Simulation summary

HfZr<sub>2</sub>Ti<sub>2</sub>O<sub>10</sub> (space group R3m) (pressurized to 10 GPa) was studied in DFT-r2SCAN, where its lattice constant a equals 3.498 Å, its lattice constant c equals 41.97 Å, its density equals 6.909 g/cm³, its mean distance to the nearest neighbour equals 2.076 Å, its shortest distance from Ti to its first shell of neighbours equals 1.949 Å and its longest distance from Ti to its first shell of neighbours equals 2.109 Å.
Ga6P2AsSb3 (space group P3m1) was studied in DFT-r2SCAN, where its bulk modulus equals 63 GPa.
Pb<sub>4</sub>AsSbBr<sub>2</sub> (space group P2/m) was studied in DFT-PBEsol, where its volume equals 31.1 Å³ per atom.
In4NAs3 (space group Pmm2) (-0.75% biaxial strain in the (001) plane) was studied in DFT-r2SCAN, where its lattice constant a equals 4.084 Å, its lattice constant b equals 8.265 Å, its lattice constant c equals 5.809 Å, its density equals 5.912 g/cm³, its mean distance to the nearest neighbour equals 2.408 Å and its shortest distance from In to its first shell of neighbours equals 2.199 Å.
Within DFT-r2SCAN, CsRbLi2SiO4 (space group P-1) is found to have a mean electron mass of 0.47 electron masses.
WFe2Ni (space group P4/mmm) (+1.6% biaxial strain in the (001) plane) was studied in PBEsol+DMFT, where its largest lasting moment of a d shell in the paramagnet equals 0.500 μB, its largest instantaneous moment of a d shell equals 1.826 μB and its mass enhancement of the quasiparticles equals 1.657.
Within DFT-r2SCAN, KB<sub>2</sub>BiO<sub>6</sub> (space group R-3) is found to have a bulk modulus of 57 GPa.
Rb<sub>3</sub>CrO<sub>4</sub> (space group I-42m) (constrained to the K<sub>3</sub>CrO<sub>4</sub> lattice) was studied in DFT-PBEsol, where its largest spin moment on one atom equals 0.849 μB.